Computed values

In2SiGeO6 (space group P31m) was studied in r2SCAN, where its crystal density equals 5.033 g/cm³, its average nearest-neighbour interatomic distance equals 1.807 Å, its length of lattice vector a equals 5.259 Å, its c-axis length equals 5.873 Å, its Ge–neighbour distance averaged over the 3 closest atoms equals 1.806 Å and its Si–neighbour distance averaged over the 3 closest atoms equals 1.643 Å.
K2ZrRuO6 (space group Amm2) was studied in MACE-MPA-0 (machine-learned potential), where its lowest zone-center optical phonon frequency (negative if imaginary) equals 65.89 cm-1.
Ta6Cr2MoCo3 (space group Immm) was studied in PBEsol, where its compression modulus equals 237 GPa.
Within PET-MAD-S 1.6+D3(BJ) (machine-learned potential), HfTi2S6 (space group P-31m) (-1.5% biaxial strain in the (0001) plane) (remark: without LO-TO splitting) is found to have an ω_max(Γ) of 389 cm-1.
RuPtO4 (space group Cmmm) (-2.4% biaxial strain in the (001) plane) was studied in r2SCAN, where its length of lattice vector a equals 6.230 Å, its lattice parameter b equals 6.238 Å, its c-axis length equals 3.188 Å, its crystal density equals 9.654 g/cm³, its average nearest-neighbour interatomic distance equals 1.931 Å and its shortest center-to-vertex distance in the Ru coordination polyhedron equals 1.910 Å.
La2ZnNiO6 (space group R-3) (on the lattice of La2ZnPtO6) was studied in evGW@r²SCAN, where its calculated band gap E_g equals 2.87 eV.
MoB3 (space group R-3m) was studied in PBEsol, where its c33 equals 437.4 GPa, its c44 equals 258.8 GPa, its ν_VRH equals 0.178, its polycrystalline P-wave velocity equals 10.02 km/s, its aggregate shear-wave velocity V_S equals 6.267 km/s and its Debye temperature from elastic wave velocities equals 986.3 K.
Li2PbGeTeS2Se (space group Cm) was studied in HSE06 (remark: doubtful: the cell and its end members may not have kept one structure), where its E_mix (ref. Li2PbGeS3Se and Li2PbGeTe3Se, both Cm) equals 20.17 meV atom⁻¹.
Ta3Co2In3 (space group P-62m) was studied in r2SCAN, where its density of states within about 0.2 eV of the Fermi energy equals 0.360 states/eV per atom, its spin polarization around the Fermi energy equals -5.72 % and its maximum spin magnetic moment on a single atom equals 1.183 μB.
Within AM05, Y2InC (space group R-3m) (remark: doubtful: the average over energy may be far from the value at the Fermi level itself, and can even change the other way) is found to have a density of states within about 0.2 eV of the Fermi energy of 0.726 states/eV per atom.
Within PET-OMAD-S (machine-learned potential), V2Al3 (space group C2/m) is found to have a formation energy of -0.22 eV/atom.
anti-ReO3 Cu3N (+1.5% biaxial strain in the (001) plane) was studied in PBEsol+D3(BJ), where its E_strain equals 6.253 meV atom⁻¹ and its direction-averaged in-plane stress σ_ip (positive for tension) equals 4.996 GPa.
half-Heusler VCoSn (space group F-43m) was studied in PBEsol, where its average electron effective mass equals 0.40 m_0.
Within r2SCAN, VCu2 (space group Cmcm) is found to have a formation energy of 0.16 eV/atom.
Within PET-OMAD-S (machine-learned potential), Zr3AlCN (space group P-3m1) is found to have a formation energy of -1.14 eV/atom.
InGaPAs (space group Pmm2) was studied in PET-OMAD-S (machine-learned potential) (remark: without LO-TO splitting), where its ω_max(Γ) equals 330 cm-1.
Rh2Cu3 (space group R-3m) (+0.5% biaxial strain in the (0001) plane) was studied in r2SCAN, where its length of lattice vector a equals 2.643 Å, its c-axis length equals 31.34 Å, its crystal density equals 10.41 g/cm³, its average nearest-neighbour interatomic distance equals 2.556 Å, its shortest center-to-vertex distance in the Rh coordination polyhedron equals 2.625 Å and its maximum first-shell bond length around rhodium equals 2.671 Å.
tetragonal Ru2Ge3 (-1.5% biaxial strain in the (001) plane) was studied in HSE06, where its calculated minimum direct band gap equals 0.857 eV, its E_strain equals 8.023 meV atom⁻¹ and its direction-averaged in-plane stress σ_ip (positive for tension) equals -5.788 GPa. When unstrained Ru2Ge3 (tetragonal high-temperature phase, P-4c2) is measured, the band gap is 0.34 eV (high-temperature phase, gap derived from resistivity, resistivity vs temperature).
BaAuZn2 (space group R-3m) was studied in PET-OMAD-S (machine-learned potential), where its c44 equals 10.34 GPa, its ν_VRH equals 0.368, its polycrystalline P-wave velocity equals 2.936 km/s, its aggregate shear-wave velocity V_S equals 1.342 km/s and its Debye temperature from elastic wave velocities equals 156.1 K.
CoCu3 (space group R-3m) (on the lattice of CoPt3) was studied in LDA, where its density of states within about 0.2 eV of the Fermi energy equals 0.913 states/eV per atom, its average Fermi velocity equals 3.530 10⁵ m/s, its spin polarization around the Fermi energy equals -61.54 % and its maximum spin magnetic moment on a single atom equals 1.746 μB.
RuBiSe (space group P21/c) was studied in PBEsol, where its calculated band gap E_g equals 0.30 eV.
CdSn3Se4 (space group Pm-3m) was studied in PBEsol, where its density of states within about 0.4 eV of the Fermi energy equals 0.175 states/eV per atom, its G_VRH equals 26.74 GPa, its modulus of elasticity (Hill average) equals 69.65 GPa, its frequency of the highest optical mode at Γ in the computed cell equals 107.8 cm-1, its E_mix (ref. CdSe and SnSe, both Fm-3m) equals 8.946 meV atom⁻¹ and its ν_VRH equals 0.302.
Sn3Ge4C (space group P3m1) (+1% uniaxial strain along [0001]) was studied in r2SCAN (remark: doubtful), where its density of states within about 0.2 eV of the Fermi energy equals 0.115 states/eV per atom.
Within HSE06, LiAgPb2I6 (space group R3) (at 6 GPa) is found to have a calculated minimum direct band gap of 3.361 eV.